gaseous Te(NH2)(OtBu), name: amido(tert-butoxo)tellurium; ωB97M-V//ωB97X-D3(BJ); contribution of tellurium 5p atomic orbitals to the molecular orbital holding the excess electron in the relaxed anion 58 %; contribution of oxygen 2p atomic orbitals to the molecular orbital holding the excess electron in the relaxed anion 17 %; contribution of nitrogen 2p atomic orbitals to the molecular orbital holding the excess electron in the relaxed anion 17 %; excess-electron orbital RMS radius (optimised anion) 2.0 Å